compound & symmetry & theory & states at the Fermi level [per eV per atom] \\
\hline
SrNbRuAs₂ & I4̄m2 & r²SCAN & 0.45 \\
MgTiPdIn & P4mm & r²SCAN & 0.58 \\
Hf₄Nb₂Ga₃C₃ & C2/c & r²SCAN & 0.34 \\
BaGa₂Al₂ & P4/nmm & r²SCAN & 0.20 \\
HfNi₁₂Al₃ & P4/mmm & r²SCAN & 0.55 \\
AgPSe & Pnma & r²SCAN & 0.14 \\
CaMg₄Cu₂ & Cmmm & r²SCAN & 0.43 \\
Sr₂InGeSe₅ & Cmc2₁ & r2SCAN+rVV10 & 0.073 \\
Gd9Bi5O5 & P4/n & r²SCAN & 0.29 \\
Ti₂MnPd₉ & P4/mmm & r²SCAN & 0.42 \\
Zr₂TiNiPd₃As₄ & Pm & r²SCAN & 0.19 \\
BaAg3In4 & P4/mmm & r²SCAN & 0.44 \\
SrY₂In₂ & P4/mbm & r²SCAN & 0.54 \\
LaY₂Pd & Cmcm & r²SCAN & 0.92 \\
MgNb4Ir5 & P4/mmm & r²SCAN & 0.75 \\
La10RuAl3 & P63/mmc & r²SCAN & 0.94 \\